Computed values

With HSE06 hybrid DFT, we obtain for the (100) face of Mo2Sb3 (#12) (11.8 Å thin film) a DOS within ~0.2 eV of E_F of 0.284 states/eV per atom.

Calculations on the (100) surface of Ba2CdP2 (Cmc21) (6.7 Å film) with optPBE-vdW (remark: doubtful: it includes the strain energy of another functional's geometry) yield a surface energy γ of 0.88 J/m2.

With PET-MAD-S 1.6 (machine-learned potential), we obtain for a neutral Li vacancy in K2Li2HfSe4 (C2/m) (27-atom cell, from the pure elements) an energy of formation of 2.47 eV.

Calculations on BaSrCd3Hg (R3m) with r2SCAN meta-GGA yield a DOS within ~0.4 eV of E_F of 0.662 states/eV per atom and an excess enthalpy over a mechanical mixture of F-43m BaSrHg4 and F-43m BaSrCd4 of -9.939 meV atom⁻¹.

Calculations on HfRuFeGa (#216) with DFT (PBEsol) yield a volume per atom of 14.1 A^3/atom.

Calculations on In2GeS (#122) with HSE06 hybrid DFT yield an a of 6.014 Å, a c of 12.33 Å, a density of 4.981 g/cm3, a mean nearest-neighbour (NN) spacing of 2.613 Å and a shortest nearest-neighbor distance of 2.600 Å.

With r2SCAN+SOC, we obtain for the neutral W(Pt) defect (site 2 of 2) in WPt3 (#59) (simulation box of 32 atoms) a DOS within ~0.4 eV of E_F of 0.599 states/eV per atom.

With r2SCAN+SOC, we obtain for a neutral La vacancy (next to 5 Ge and 2 Pd) in La3PdGe3 (Imm2) (35-atom cell, from the pure elements) (remark: doubtful: it includes the strain energy of another functional's geometry) an energy of formation of 3.19 eV.